Formula	Space group	Theory	Theoretical E_gap [eV]
BiSbTe3	P21/m	HSE06	0.81
SrTa2S4O2	C2	HSE06	2.78